Simulation summary

When Ga₂GeS₄ (#164) is calculated with r2SCAN+rVV10, the mean electron effective mass is 0.35 m_e.
When Mg₂H₂Te (#164) is calculated with r²SCAN, the mean electron effective mass is 0.35 m_e.
When Al₂Te₅ (#12) is calculated with r²SCAN, the mean electron effective mass is 0.44 m_e.
When AuAgCl₂ (#49) is calculated with r²SCAN, the mean electron effective mass is 0.70 m_e.
We ran r2SCAN+rVV10 on chromium thiobromide (#216) and found that its mean electron effective mass is 0.66 m_e.
We ran r²SCAN on lutetium oxide iodide (#129) and found that its mean electron effective mass is 2.00 m_e.
When LaPb₂NaSe₄ (#139) is calculated with r²SCAN, the mean electron effective mass is 0.19 m_e.
When spinel cadmium aluminum selenide is calculated with r²SCAN, the mean electron effective mass is 0.13 m_e.
When Cd₂MgTeO₆ (#146) is calculated with r²SCAN, the mean electron effective mass is 0.27 m_e.
We ran r2SCAN+rVV10 on Sn₂KSe₄ (#8) and found that its mean electron effective mass is 0.71 m_e.
We ran r2SCAN+rVV10 on CaLi₂S₂ (#164) and found that its mean electron effective mass is 0.71 m_e.
We ran r²SCAN on ordered Sr₀.₅Ca₀.₅PbS₂ (#11) and found that its mean electron effective mass is 0.25 m_e.
We ran r2SCAN+rVV10 on Tl2PtTiSe4 (I4/mcm) and found that its mean electron effective mass is 0.31 m_e.
When In2S3 (P-3m1) is calculated with r²SCAN, the mean electron effective mass is 0.21 m_e.
When Pb4GeS5 (P1) is calculated with r²SCAN, the mean electron effective mass is 0.28 m_e.
When Ti₂Tl₂O₅ (#12) is calculated with r²SCAN, the mean electron effective mass is 0.56 m_e.